First-principles data

Calculations on MgAg4Au4 (I4/mmm) with r²SCAN yield an Au-site V_zz of 4.24 ×10²¹ V/m², a (V_xx − V_yy)/V_zz at the Au site of 0.54, an Au quadrupolar coupling constant C_Q (absolute value) of 56.1 MHz and a frequency of the uppermost Au NQR line of 29.4 MHz. With r²SCAN, we obtain for Bi2GePt3 (Cmcm) a Ge-site V_zz of -5.44 ×10²¹ V/m². Calculations on Ag2AuCa4 (R-3m) with r²SCAN yield an Au-site V_zz of -0.52 ×10²¹ V/m², a (V_xx − V_yy)/V_zz at the Au site of 0.00, an Au quadrupolar coupling constant C_Q (absolute value) of 6.83 MHz and a frequency of the uppermost Au NQR line of 3.41 MHz. With r²SCAN+rVV10, we obtain for AuH3Na (P-1) an Au-site V_zz of -87.7 ×10²¹ V/m² and a (V_xx − V_yy)/V_zz at the Au site of 0.02. With r²SCAN, we obtain for AlOs3Si2 (P4/mmm) a Si-site V_zz of -0.20 ×10²¹ V/m². With r²SCAN, we obtain for BaPt2InSn (P4/nmm) a Ba-site V_zz of 0.29 ×10²¹ V/m², a Ba quadrupolar coupling constant C_Q (absolute value) of 1.63 MHz and a frequency of the uppermost Ba NQR line of 0.817 MHz. With r²SCAN, we obtain for AuC2SnTi4 (P-6m2) an Au-site V_zz of -38.5 ×10²¹ V/m², a (V_xx − V_yy)/V_zz at the Au site of 0.00, an Au quadrupolar coupling constant C_Q (absolute value) of 509 MHz and a frequency of the uppermost Au NQR line of 254 MHz. With r²SCAN, we obtain for AuCuTa2 (Pmm2) an Au-site V_zz of 9.38 ×10²¹ V/m² and a (V_xx − V_yy)/V_zz at the Au site of 0.29.